First-principles data

- monoclinic lutetium aluminum niobium oxide (Lu4AlNbO10) (No. 9), (100)-plane biaxial strain: -3.6%: HSEsol computed bandgap 5.0 eV